Simulation summary

Compound & System & Functional & Remark & Segregation energy at the most favorable segregation site, referenced to the lowest-energy bulk Ir site (negative means segregation is favorable) [eV] \\
\hline
Sc at the Σ11 (113)[1-10] symmetric tilt grain boundary in fcc Ir & 1.17 solute atoms per nm² & r²SCAN & this method missed its lab check & -0.28 \\